Calculations on CuInSn (space group #216) with GGA-PBEsol yield an E_form of 0.0 eV atom⁻¹. Calculations on MgNbVO2F8 (space group Cm) with HSE06+D3(BJ) yield an E_form of -3.0 eV atom⁻¹. Calculations on ordered PbSe0.75Te0.25 (space group #12) with PET-MAD-S 1.6 (machine-learned potential) yield an E_form of -0.6 eV atom⁻¹. With r2SCAN meta-GGA, we obtain for Cd6S2Se3Te (space group #156) an E_form of -0.7 eV atom⁻¹. Calculations on LiCa2AsO (space group #123) with HSE06 hybrid DFT yield an E_form of -1.9 eV atom⁻¹. Calculations on sodium antimony disulfide (space group #15) with DFT-LDA yield an E_form of -0.8 eV atom⁻¹. With r2SCAN meta-GGA, we obtain for InAlSb2 (space group R3m) an E_form of -0.2 eV atom⁻¹. With PBEsol+D3, we obtain for Ca2CuGa (space group #225) an E_form of -0.2 eV atom⁻¹. With WC, we obtain for WRu2Zn (space group #123) an E_form of -0.1 eV atom⁻¹. Calculations on Al3B2As5 (space group #44) with r²SCAN+rVV10 yield an E_form of -0.2 eV atom⁻¹. With vdW-DF2, we obtain for HfZrNi4Cu6 (space group Immm) an E_form of -0.2 eV atom⁻¹. Calculations on RhPdZnAl (space group #99) with BEEF-vdW yield an E_form of -0.8 eV atom⁻¹. With N12, we obtain for ordered Mg0.5Zn0.5SiP2 (space group #82) an E_form of -0.3 eV atom⁻¹. With AM05, we obtain for Mn2FeCoAl8 (space group #139) an E_form of -0.3 eV atom⁻¹. Calculations on ScPt5Si (space group P4/mmm) with SOGGA yield an E_form of -1.0 eV atom⁻¹. Calculations on Sc6Sn2O (space group #164) with GGA-PBEsol yield an E_form of -1.1 eV atom⁻¹. With SevenNet-0 (machine-learned potential), we obtain for MgYScPt2 (space group #119) an E_form of -1.0 eV atom⁻¹. With GGA-PBEsol, we obtain for ordered In0.25Ga0.25Al0.5Sb0.25As0.75 (space group #8) an E_form of -0.3 eV atom⁻¹. With GGA-PBEsol, we obtain for MgNbCu4 (space group #216) an E_form of 0.1 eV atom⁻¹. Calculations on ordered PbS0.2Se0.6Te0.2 (space group #107) with r²SCAN+SOC yield an E_form of -0.5 eV atom⁻¹. With HSE06 hybrid DFT, we obtain for Ti2InAl (space group I-4m2) (remark: doubtful: it includes the strain energy of another functional's geometry) an E_form of -0.3 eV atom⁻¹. With N12, we obtain for V6Cu3Ag (space group #38) an E_form of 0.1 eV atom⁻¹. With PET-OMAD-S+D3(BJ) (machine-learned potential), we obtain for Cd5HgS4Se2 (space group P3m1) an E_form of -0.5 eV atom⁻¹. Calculations on ordered NaMgAs0.5Sb0.5 (space group #99) with GGA-PBEsol yield an E_form of -0.6 eV atom⁻¹. With PET-OMAD-S (machine-learned potential), we obtain for Mg2Zn2S3Te (space group P3m1) an E_form of -0.9 eV atom⁻¹. Calculations on ordered LaSe0.75S0.25At (space group #8) with rVV10 yield an E_form of -1.8 eV atom⁻¹. With LAK, we obtain for Na2Mg2Si2O7 (space group P-31m) an E_form of -2.9 eV atom⁻¹. Calculations on Pt2AuAl (space group P4/mmm) with optB86b-vdW yield an E_form of -0.6 eV atom⁻¹. Calculations on In2AlAs2Sb (space group P3m1) with MACE-MPA-0 (machine-learned potential) yield an E_form of -0.2 eV atom⁻¹. Calculations on Hf2ZrWN4 (space group #156) with HSE06 hybrid DFT (remark: doubtful: it includes the strain energy of another functional's geometry) yield an E_form of -1.2 eV atom⁻¹. Calculations on BaScAgTe3 (space group #63) with SG4 yield an E_form of -1.1 eV atom⁻¹. With r2SCAN meta-GGA, we obtain for VTa3Nb2C3 (space group #156) an E_form of -0.6 eV atom⁻¹.